Simulation summary

PBE run on aluminum niobate (P-4m2), at 8 GPa finished: lattice constant a = 3.371 Å, lattice constant c = 5.099 Å, density = 5.271 g/cm³, mean distance to the nearest neighbour = 1.898 Å, mean distance from the Al site to its 4 nearest neighbours = 1.896 Å
PBEsol run on ordered In0.5Ga0.5N (P4/mmm), at 10 GPa finished: lattice constant a = 3.116 Å, lattice constant c = 4.401 Å, density = 8.258 g/cm³, mean distance to the nearest neighbour = 2.200 Å, shortest distance from N to its first shell of neighbours = 2.200 Å, longest distance from N to its first shell of neighbours = 2.204 Å